With optB88-vdW//rev-vdW-DF2, we obtain for the elementary step Zn(C2H5)2* → Zn(C2H5)* + C2H5* on Ru(0001) at an Zn precoverage of 15.7 nm⁻² (slab area 1.02 × 10⁻¹⁴ cm² per cell) (remark: the same calculation in rev-vdW-DF2 missed its lab check on clean surfaces' barriers) a reaction barrier measured from the adsorbed reactant of 0.16 eV and an apparent activation energy relative to the gas-phase reactant of -0.43 eV.

Calculations on the gas-phase conversion of SiHI2N(CH3)2 to SiI3N(CH3)2 via protonolysis by HI with release of H2 with PBE0-D3(BJ)//ωB97X-D3(BJ) (remark: the same calculation in ωB97M-V missed its lab check on activation energies) yield a ΔH‡(298 K) relative to separated reactants on the singlet surface of 124.2 kJ/mol.

With HSE06 ΔSCF on r2SCAN+rVV10 geometries, we obtain for a surface O atom (bonded to 3 Hf, and to Si of the adsorbate; 1.4 Å below the adsorbate-free surface's top heavy atom) beside the adsorbed product of the step O-H* + SiH3(NSi2H6) → O-SiH3* + disilazane on hydroxylated m-HfO2(-111) slab with 2.3 singly coordinated and 2.3 bridge-bonded OH groups per nm² of surface (areal coverage of 0.76 per square nanometer) (remark: its lab check passed, but had no case like this; the product may have lower forms) an O 1s core-level binding energy (CLBE, from the surface's pre-adsorption vacuum level, aligned to one measured peak) of 535.80 eV and a XPS chemical shift of O 1s from the substrate component of 0.61 eV.

Calculations on Si on Hf's site next to Sr on Hf's site in HfZrO4 [Pc] (polar orthorhombic phase, Hf and Zr in alternate (001) planes, charge -1, spin 1/2, about C1 symmetry, nucleus: Hf with 7 O at 2.07 to 2.21 Å, 2.14 Å from the atom with the most spin) with PBEsol on HSE06 geometries (remark: this charge is never the stable one) yield a ∫(ρ↑ − ρ↓) dV over the atom's Voronoi cell of -0.006 electrons.

Calculations on a neutral Si-site vacancy (V_Si) in NiSi2 [#225] (element-rich limits at μi = μi(pure element) or where a vacancy formation energy reaches zero, other compounds neglected) with optB86b-vdW on r2SCAN geometries (remark: not checked against measurements) yield a formation energy under Ni-rich conditions of 0.07 eV and a formation energy under Si-rich conditions of 0.56 eV.

With HSE06+rVV10 on r2SCAN+rVV10 geometries, we obtain for single Y atom on freestanding 1T-PtS2 monolayer with two S vacancies at nearest sites on opposite faces (adsorption site, 46-atom periodic sheet) an E_HOMO vs. vacuum level on the side with the atom of -5.61 eV and an E_LUMO − E_vac (atom side) of -4.65 eV.

With r2SCAN ΔSCF on r2SCAN+rVV10 geometries, we obtain for a C atom (in C13H17HfO; bonded to 3 H and C; 4.8 Å above the adsorbate-free surface's top heavy atom) of reacted Hf(MeCp)2Me(OMe) (split into C13H17HfO (on Mo and O) and CH3 (on Mo)) on Mo(110), with half a layer of O in threefold hollows (2×1) (coverage 0.55 per nm²) (remark: not checked against measurements; other products may be lower; the hole is probably overscreened in this small cell; a charge-transfer final state, so the main line may lie higher) a core-level C 1s binding-energy shift (relative to C bonded to 3 H and C in gaseous Hf(MeCp)2Me(OMe), after adding the adsorbate-free surface's work function) of 0.55 eV and a final-state (screening) part of the C 1s shift (relative to C bonded to 3 H and C in gaseous Hf(MeCp)2Me(OMe), after adding the adsorbate-free surface's work function) of -1.14 eV.

Calculations on an O atom (bonded to 1 In and 3 Zn; 3.92 Å from the defect) at an O vacancy holding one H (charge +1; as H on metal; the missing O was bonded to 1 In, 1 Ga and 1 Zn; nearest metals Zn at 1.9 Å, In at 2.2 Å, In at 3.0 Å, Zn at 3.1 Å and Zn at 3.1 Å) in a-InGaZnO (In:Ga:Zn = 2:1:3) with r2SCAN (remark: such values missed their lab check; a learned potential made the glass; includes a lasting rearrangement of the glass) yield a ¹⁷O QCC (C_Q) of -2.98 MHz and a quadrupole asymmetry parameter η of 0.81.

Calculations on the reaction InCl3(g) → InCl2* + Cl* (dissociative adsorption; InCl2 goes to the Ge rest atom and Cl to the Ge adatom) at an adatom and the nearest rest atom (bare Ge and bare Ge) on clean Ge(111)-2×2 with adatoms (1.66 nm² cell) with HSE06-D3(BJ)//r2SCAN+rVV10 (remark: not checked against measurements) yield a reactant adsorption energy (negative if bound) of -2.30 eV and an energy change on going from the separated reactants to the product of -2.03 eV.

Calculations on the band of the C-C stretch of CH bonded to two C and Pt (mixed with the bend of CH bonded to two C and Pt; bend of CH bonded to two C, Ir and Pt; the highest in wavenumber of 3 such; one mode per cell) at the reacting site after the step Pt(MeCp)Me3 → C9H15Pt* + H* (Pt(MeCp)Me3 dissociates at a C-H bond of the ring's methyl) on clean Ir(111) surface (computational cell 1.0 nm² in area) with PBEsol (remark: not checked against measurements; the product may have lower forms) yield an IR intensity per cell with the field normal to the surface of 0.6 km/mol.

Calculations on C on O's site in bixbyite In2O3 [Ia-3] (net spin 1 μB at charge +5 and 0 μB at charge +4, in a metastable form at charge +4) with HISS (remark: it has rearranged away from the named sites; one charge is never the lowest (negative U); the same atoms are lower as another defect; an unsure charge correction; the host also self-traps holes; such values missed their lab check) yield an emission FWHM at 0 K for hole capture in charge state +4 of 0.43 eV.

With HSE06, we obtain for the Ga-Mg pair (Ga_Al–Mg_Al) in α-Al2O3 [#167] (charge +2, spin 3/2, about C1 symmetry, nucleus: O with 3 Al at 1.90 to 1.99 Å, 2.69 Å from the atom with the most spin, the lower in isotropic coupling's size of 2 such) a net p-electron spin within the atom's projector augmented-wave sphere of 0.656 electrons.

Calculations on a surface Co atom (bonded to H and 9 Co, and to O of the adsorbate; 0.1 Å above the adsorbate-free surface's top heavy atom) beside the adsorbed product of the step OMe* → H2C=O* + H* (earlier: OMe is adsorbed alone) on clean Co(0001) surface (areal coverage of 1.19 per square nanometer) with RPBE ΔSCF on r2SCAN+rVV10 geometries (remark: the product may have lower forms; about the mean of a spin-split line) yield a XPS chemical shift of Co 2p3/2 from the substrate component of -0.15 eV.

With rev-vdW-DF2, we obtain for the band of the torsion of OH bonded to Hf (mixed with the bend of OH bonded to Hf and Si; one mode per cell) at the reacting site after the step O-HfCl2(OH)* + H2O → O-HfCl(OH)2* + HCl (earlier: HfCl4 binds at O-H and loses Cl as HCl, then H2O replaces the grafted group's Cl with OH, releasing HCl) on hydroxylated α-cristobalite SiO2(101) (single silanols, 4.9 OH/nm²) (computational cell 1.6 nm² in area) (remark: not checked against measurements; the product may have lower forms; less sure, as it couples to atoms that were held) an IR intensity per cell with the field normal to the surface of 53 km/mol.

Calculations on a surface Pt atom (bonded to 9 Pt, and to Cl of the adsorbate; 0.1 Å above the adsorbate-free surface's top heavy atom) beside intact adsorbed SiMe3Cl on bare Pt(111) (coverage 0.94 per nm²) with r2SCAN on r2SCAN+rVV10 geometries (remark: at best metastable, as a reacted form is lower) yield a ground-state QTAIM charge of Pt of 0.03 e and a QTAIM charge of Pt in the presence of the core hole, including the hole's charge of 0.07 e.

Calculations on the band of the W-F stretch of F bonded to W (one mode per cell) at the reacting site after the step O-WF5* + H2O → O-WF4(OH)* + HF (earlier: WF6 binds at O-H and loses F as HF) on amorphous InGaZnO4 surface carrying 6.9 × 10¹⁴ OH/cm² (computational cell 1.2 nm² in area) with PBEsol (remark: one small patch, and a learned potential made the glass; the product may have lower forms) yield an average length of the bonds undergoing the stretching vibration of 1.913 Å.